First-principles data

crystal  symmetry  system  theory  result
gallium(III) antimonide  F-43m  recoiling Sb atom, E_recoil = 17.2 eV, single run, T = 0 K, N = 144 atoms, CN = 4 (Ga), PKA direction [-0.08 -1 -0.75], 33° off the PKA→Ga bond vector, impact parameter b = 0.7 Å to Sb 4.3 Å ahead  r2SCAN molecular dynamics  PKA kinetic energy at t = 862.58 fs 0.08 eV
gallium mononitride  P6_3mc  recoiling N atom, wurtzite lattice, 4 Ga nearest neighbours, simulation cell of 192 atoms at 0 K, initial velocity at roughly 3° to [11-20] and 38° to the direction towards a bonded neighbour, along a line passing 0.2 Å from the N atom 3.2 Å in front, a single 15.7 eV recoil event  r2SCAN molecular dynamics  PKA kinetic energy at t = 2.29 fs 14.61 eV; PKA kinetic energy at t = 3.83 fs 12.67 eV; PKA kinetic energy at t = 5.4 fs 10.17 eV; PKA kinetic energy at t = 7.96 fs 8.07 eV; PKA kinetic energy at t = 12.02 fs 8.08 eV; PKA kinetic energy at t = 17.34 fs 4.90 eV